crystal	symmetry	system	method	remark	result
Fe3CrO4(OH)4	R3m, no. 160	-	r2SCAN+rVV10	-	calculated band gap E_g 1.01 eV
K3GeClF6	P6_3mc, no. 186	-	r2SCAN meta-GGA	-	enthalpy of formation -2.82 eV/atom
LaIr3Ga2	P6/mmm, no. 191	-	r2SCAN meta-GGA	-	cell volume per atom 18.0 Å³ per atom
Mg7Pt8Zn2Ge8	R3m, no. 160	-	r2SCAN meta-GGA	-	magnetization M 0.00 μB per atom
SrNiH3	Pm-3m, no. 221	at: R	r2SCAN, harmonic	-	lowest zone-center optical phonon frequency from r2SCAN (imaginary modes shown as negative) 157 cm⁻¹; r2SCAN frequency of the highest-lying Γ phonon before the LO-TO correction 1056 cm⁻¹; lowest r2SCAN vibrational frequency among modes that double the unit cell (negative for an imaginary mode) -112 cm⁻¹; upper limit of the r2SCAN phonon spectrum 1062 cm⁻¹; frequency of the octahedral tilting phonon from r2SCAN (imaginary values given as negative) 812 cm⁻¹; lowest phonon frequency at the R point (r2SCAN, imaginary modes reported as negative) -112 cm⁻¹
Mo3Se2S4	Cmcm, no. 63	-	r2SCAN+rVV10 with independent particles and HSE06's gap, where absorption reaches 1 per μm	by direct transitions alone, 0.70 eV above the indirect gap	photon energy at α = 1 × 10⁴ cm⁻¹ 2.07 eV
LiCu3S8	R-3, no. 148	-	r2SCAN, from the optical spectrum	-	ω_p,intra 3.69 eV
PaNiGa2	Cmcm, no. 63	-	r2SCAN meta-GGA	-	cell volume per atom 17.1 Å³ per atom